Computed values

adsorbed HN(CH3)2 on Ni/Si-terminated NiSi(111) / detailed balance with unit sticking on r2SCAN+rVV10//rev-vdW-DF2 (remark: the same calculation in rev-vdW-DF2 missed its lab check on binding energies) / log10(k_des/s⁻¹) at 200 °C -0.6 / log10(k_des/s⁻¹) at 300 °C 2.5 / log10(k_des/s⁻¹) at 400 °C 4.6